formula, symmetry, functional, result
Sr2Au5Sn2, C2/m, r2SCAN meta-GGA, imaginary dielectric function ε2 (interband only) at 0.5 eV 61; imaginary dielectric function ε2 (interband only) at 0.75 eV 45; imaginary dielectric function ε2 (interband only) at 1 eV 37; imaginary dielectric function ε2 (interband only) at 1.25 eV 31; imaginary dielectric function ε2 (interband only) at 1.5 eV 23; imaginary dielectric function ε2 (interband only) at 2 eV 16
Sc2ZnAl3, P63/mmc, r2SCAN meta-GGA, imaginary dielectric function ε2 (interband only) at 3 eV 15; imaginary dielectric function ε2 (interband only) at 5 eV 10
La2Pt3AuSi4, P-4m2, r2SCAN meta-GGA, imaginary dielectric function ε2 (interband only) at 3 eV 11; imaginary dielectric function ε2 (interband only) at 5 eV 8.7
SrCuZn2, R-3m, r2SCAN meta-GGA, imaginary dielectric function ε2 (interband only) at 0.5 eV 36; imaginary dielectric function ε2 (interband only) at 0.75 eV 26; imaginary dielectric function ε2 (interband only) at 1 eV 18; imaginary dielectric function ε2 (interband only) at 1.25 eV 9.0; imaginary dielectric function ε2 (interband only) at 1.5 eV 7.7; imaginary dielectric function ε2 (interband only) at 2 eV 7.6